First-principles data

r2SCAN+rVV10 gives (cyclopentadienyl)trimethoxohafnium adsorbed on a full inhibitor layer of aniline (bound by aniline + OH* → C6H6N* + H2O; 4.2 per nm²), less one molecule per cell, on OH-terminated amorphous HfO2 (6.7 OH nm⁻²) (1.19 nm² cell) (remark: it binds more strongly between the inhibitors; one patch of a glass that a learned potential made) a closest approach of the molecule's Hf to any inhibitor H atom of 3.03 Å, a h(Hf) of the precursor above the uppermost heavy atom of the unperturbed layer of 0.0 Å and a net charge of the adsorbed molecule by Bader charge analysis of -0.01 e.
transition-state theory on rev-vdW-DF2//r2SCAN+rVV10 predicts that the reaction [C4H9S]* + GaCl3 → Cl* + [C4H9S]GaCl2 at a full inhibitor layer of butanethiol (bound by BuSH → C4H9S* + ½ H2; 5.6 per nm²) on bare TiN(100) (1.78 nm² cell, gas at 10 Pa) (remark: not checked against measurements; from a constrained structure, not a true saddle; the reference layer relaxed to a lower form; the top may be a constrained point on the way into the layer; with estimated vibrations) has an Arrhenius activation energy E_a with the adsorbed state as initial state, T = 250 °C of 1.56 eV, a log k (base 10, k in s⁻¹) for the surface reaction from the adsorbed state at 250 °C of -3.0 and a decadic logarithm of the reaction probability per incident molecule at 250 °C of -17.1.
r2SCAN+rVV10 predicts that the reaction C2H5S2* → C2H5S* + S* at a full inhibitor layer of 1,2-ethanedithiol (bound by ethanedithiol → C2H5S2* + ½ H2; 6.1 per nm²) on pristine Cu(111) (1.48 nm² cell) (remark: this method missed its lab check on layers' densities and losses; the products may lie far above their lowest places) has an E_rxn, adsorbed final state of 0.80 eV.
transition-state theory on rev-vdW-DF2//r2SCAN+rVV10 predicts that MoCl5 adsorbed on a full inhibitor layer of phenol (bound by phenol + OH* → C6H5O* + H2O; 4.1 per nm²), less one molecule per cell, on OH-terminated amorphous SiO2 (4.1 OH nm⁻²) (1.45 nm² cell) (remark: not checked against measurements; one patch of a glass that a learned potential made; the slab has a lower form; with estimated vibrations) has an Arrhenius activation energy for molecular desorption (400 °C) of 0.47 eV, a log10 of the rate constant for non-dissociative desorption in s⁻¹ at 250 °C of 12.0 and a log10 of the rate constant for non-dissociative desorption in s⁻¹ at 400 °C of 13.0.